First-principles data

a mean-field microkinetic model on optB88-vdW//rev-vdW-DF2 (worse than guessing on published processes) predicts that thermal ALD of Mo on Mo(111) from MoOCl4, then CH3OH (doses: 10 Pa for 2 s then 100 Pa for 10 s, with 5 s purges) (remark: this model missed its lab check; saturation is unsure, as dense layers rebuild the surface; etching; that may be false, as this functional puts deposition too far uphill) has a net Mo GPC at 400 °C of -7.1 atoms/nm².